Ge(111), with one H on each top Ge atom, etch step (*Ge)2GeI2 + I2(g) → (*Ge)GeI3 + *GeI (I2 breaking the Ge-Ge back bond; once the site has reacted with 1 HI), 1.25 nm² cell; rev-vdW-DF2//r2SCAN+rVV10 (remark: r2SCAN+rVV10 missed its lab check on barriers; a ligand bridges two atoms, which the equation doesn't show; a lower path may exist; other bonds change too); reverse barrier: 0.54 eV
surface reaction cyclo[CCCH₂CHCCHCHCH](ads) → cyclo[CCCHCHCCHCHCH](ads) + H(ads) on Rh(100); rev-vdW-DF2 (remark: this method missed its lab check); reaction barrier measured from the adsorbed reactant: 1.00 eV
Cu (space group Fm3̄m), (100) cleavage through a layer of substitutional Ta on Cu sites, tantalum sheet concentration 3.92/nm², equivalent to 1 in every 4 primitive planar cells, neutral supercell, split at an interlayer distance of 1.79 Å; r²SCAN (remark: not checked against measurements); W_sep(with Ta) − W_sep(pure) per Ta atom for rigid cleavage: 0.69 eV; σ_max of the rigid traction–separation curve: 25.6 GPa; change in peak cohesive stress (σ_max − σ_max,pure)/σ_max,pure: 8.7 %
TS2 for OH⁻-mediated Si–C bond cleavage of Si(OH)₃–CH₃ in water, a cluster model of a low-k organosilicate, 4 further explicit waters, etchant at 1 mol/L, associative path; at this point: Si-C breaks and H transfer; ωB97M-V/SMD//B3LYP-D4; WBI of the Si–C bond to the leaving group: 0.19; IAO net charge q(Si) of the central atom: 1.88 e; q_IAO(leaving C): -1.07 e
amorphous Ga-Zn oxide (Ga:Zn = 5:1), O atom (bonded to 2 Ga and 1 Zn; 3.16 Å from the defect) at interstitial H (charge -1; as H on metal; nearest metals Ga at 1.7 Å, Zn at 1.7 Å, Ga at 3.0 Å, Ga at 3.1 Å and Ga at 3.2 Å); LAK on r2SCAN geometries (remark: such values missed their lab check; a learned potential made the glass; usually not the lowest form at this charge; includes a lasting rearrangement of the glass); oxygen-17 quadrupolar coupling C_Q: 5.97 MHz
hydroxylated anatase TiO₂(001) with 4.7 terminal OH/nm², reaction OH* + tBuOH → OtBu* + H2O (surface group's replacement), surface cell area 1.28 nm²; HSE06-D3(BJ)//r2SCAN+rVV10 (remark: not checked against measurements); adsorption energy of the reactant before it reacts (negative values mean binding): -0.93 eV; ΔE_rxn from the separated reactants to the separated products: -0.42 eV; E_rxn with the gaseous product still adsorbed, relative to the separated reactants: -0.64 eV; desorption energy of the gaseous product: 0.22 eV
aniline adsorbed on bare Ru(10-10), coverage 1.09 per nm², intact; r2SCAN+rVV10 (remark: this method missed its lab check); binding energy to the surface (negative if bound): -3.29 eV
β-Si₃N₄(0001) surface terminated with 6.0 NH₂ and 6.0 NH per nm², band of the rock of NH2 bonded to Hf (one mode per cell) at the reacting site after the step N-HfCl(NH2)2* + NH3 → N-Hf(NH2)3* + HCl (earlier: HfCl4 binds at N-H and loses Cl as HCl, then NH3 replaces the grafted group's Cl with NH2, releasing HCl (twice)), 1.5 nm² supercell; GGA-PBEsol (remark: not checked against measurements; the product may have lower forms; less sure, as it couples to atoms that were held; rough, from few k-points); per-cell infrared absorption intensity summed over x and y in the surface plane: 180 km/mol
amorphous In-Ga-Zn oxide (In:Ga:Zn = 2:1:1), In atom (bonded to 6 O; 3.28 Å from the defect) at an O vacancy holding one H (charge -1; as H on metal; the missing O was bonded to 1 In, 1 Ga and 1 Zn; nearest metals Ga at 1.5 Å, In at 1.9 Å, Zn at 2.4 Å, Ga at 3.4 Å and Ga at 3.6 Å); LAK on r2SCAN geometries (remark: such values missed their lab check, which had only other elements; a learned potential made the glass; it may ionize in a larger cell; metals trap two of the electrons, and in HSE06 such forms are almost never as stable as charge +1); QCC C_Q for In-115: 211 MHz
wurtzite GaN (space group P6₃mc), vacancy–phosphorus defect pair (V_Ga–P_N), charge -3, Cs symmetry, local vibrational mode: the 3rd highest of 3, in a phonon gap; HSE06 at r2SCAN's lattice (remark: its lab check passed, but had no case like this); ν_harm: 399 cm⁻¹
the aqueous conversion of [Fe(H3SiO4)(OH)(H2O)4] (octahedral, quintet, ligand bound by 1 O, protonated at O ×3) to [Fe(H3SiO4)(OH)(H2O)3] (trigonal bipyramidal, quintet, ligand bound by 1 O, protonated at O ×3), balanced by liquid water; ligand, in any protonation state: silicate; ωB97M-V/SMD//B3LYP-D4 with 12 explicit outer waters and a learned potential's vibrations (remark: not checked against measurements; unsure by about 10 kJ/mol); standard Gibbs free energy change at 25 °C: 14.0 kJ/mol
bare monoclinic HfO2(001), surface Hf atom (bonded to 6 O, and to O of the adsorbate; 1.1 Å below the adsorbate-free surface's top heavy atom) beside intact adsorbed Si(OEt)4, coverage 0.95 per nm²; r2SCAN ΔSCF on r2SCAN+rVV10 geometries (remark: its lab check passed, but had no case like this; the surface is metastable, as it has a lower form; partly dissociated, with a bond stretched by over 18%; its calibration, in a metal, may not carry over; at best metastable, as a reacted form is lower; less sure for a transition metal in a compound); binding energy E_b of the hafnium 4f7/2 level with respect to the vacuum level of the surface without adsorbates (calibrated to one measured line): 22.45 eV
Cr on Mo's site beside an adatom of H in free-standing monolayer 2H-MoSe2; rev-vdW-DF2 (remark: the same atoms are lower as another defect; its spin or shape changed in this method; not checked against measurements); complex binding energy for neutral pair from neutral constituents (energy cost of separating the pair): 0.52 eV
layered hexagonal (held flat) GaN with Mg on 16.7% of the cation sites and Sn on 16.7% of the cation sites, stress-free, one quasi-random Ga32Mg8Sn8N48 cell; DFT-LDA (remark: not checked against measurements); total energy relative to the wurtzite structure: 339.8 meV per formula unit
reconstructed a-InGaZnO₄ surface with OH, where Br has displaced OH at 1.7 per square nanometre, recoil ejection of Br from the surface, single recoil event of 5.108 eV, Br knocked outward at 0° to the surface normal, starting 0.85 Å below the highest atom, 1 Br-Ga bond to the substrate, 1.16 nm² supercell at 0 K; r2SCAN molecular dynamics (remark: a learned potential made the glass); peak magnitude of the restoring force acting on the Br recoil: 2.07 eV/Å; bromine height increase Δh at peak force: 0.84 Å; exit angle relative to the surface normal as the bromine breaks free: 30 degrees; lateral KE of the ejected Br as it comes clear: 0.23 eV; substrate kinetic energy as the bromine atom escapes from the surface: 0.35 eV; maximum slab-atom displacement d_max as the Br clears the surface: 0.54 Å
beta-Ga2O3 (space group C2/m), Ir on Ga's site, charge 0, on the Ga site with 6 O at 1.94 to 2.07 Å, atom: O with 3 Ga at 1.88 to 2.06 Å and 1 Ir at 2.08 Å, 2.1 Å from the defect; PBEsol ΔSCF on r2SCAN geometries (remark: such values missed their lab check); O 1s core-level shift relative to the same site in the perfect crystal: 0.31 eV; O 1s core-level shift with respect to the site-averaged pristine bulk value: 0.42 eV
a-InZnO (In:Zn = 1:5), In atom (neighbours O at 1.98, 2.05, 2.13 and 2.14 Å; nearest metal Zn at 3.18 Å), sample 5, generated by quenching, no defect introduced; HSE06 ΔSCF on r2SCAN geometries (remark: not checked against measurements; a learned potential made the glass); In 3d core-level binding energy shift relative to the In average in the defect-free film: 0.26 eV
a Si dangling bond (backed by three N) with added F near the interface of Si3N4 on the polar faces of GaN, 1.0 Å into the amorphous Si3N4 from interface 2, the N face, (000-1), of GaN against Si3N4; TASK (remark: one site in one model; shallow levels aren't counted; a lower structure may be missing; the carrier is trapped on other atoms nearby); equilibrium charge state with E_F = E_VBM of GaN: 1 e; stable charge state for the Fermi level at the GaN conduction band minimum: 0.00 e
gold (100) surface, bare before adsorption, with 3.0 × 10¹⁴ Cl atoms/cm² adsorbed, surface unit cell of 1.34 nm²; rev-vdW-DF2//r2SCAN+rVV10 (remark: r2SCAN+rVV10 missed its lab check on level shifts); electronic work function: 5.91 eV; change in work function from the unmodified surface: 0.61 eV
clean Ir(111) surface, band of the Ir-C stretch of CH2 bonded to C and Ir (one mode per cell) at the reacting site before the step ZnEt* → Zn* + Et* (earlier: ZnEt2 dissociates at its bond to Et), 1.0 nm² supercell; rev-vdW-DF2; average length of the bonds undergoing the stretching vibration: 2.139 Å
Mo₃Si (space group Pm3̄n), O atoms randomly occupying interstitial sites, mean over directions with stationary atoms, 3.1 defects for every 100 sites of the host lattice; LDA + Kubo-Greenwood on PBEsol geometries (remark: not checked against measurements; the interstitials may not be on their most stable site; another site could change it twofold or more); residual (zero-temperature) resistivity: 43.5 micro-ohm cm; residual resistivity per unit defect concentration: 14 μΩ cm per % of sites
TiSi (space group Pnma), single additional Ge atom, on a Si site, having kicked out the Si atom; r²SCAN; QTAIM atomic charge q(Ge): -1.23 e; Ge magnetic moment: 0 μ_B; V_rel: 19.8 Å3; shortest Ge-Si interatomic distance: 2.45 Å; shortest Ge-Ti interatomic distance: 2.56 Å
rutile TiO₂ codoped with 1 Er_Ti and 1 Ta_Ti per 16 f.u., minimum-energy configuration among those examined, no residual stress, sp. gr. Cm; GGA-PBEsol (remark: not checked against measurements; the rutile cell can't hold a distortion that may lower it; 4f levels left out); computed VBM–CBM gap: 1.91 eV
SiH₂I₂* dissociation to SiHI₂* + H* on the (101̄2) face of Si-terminated TaSi₂ carrying 3.9 N(CH₃)₂ per nm², 1.53 nm² surface supercell; r2SCAN+rVV10//rev-vdW-DF2 (remark: not checked against measurements; an adsorbed state may be short-lived; it may split as it lands; the surface itself rearranges; the layer rearranges into a higher form than its reference, and a lower one may exist); reaction energy E_rxn, non-interacting separate adsorbates: -0.09 eV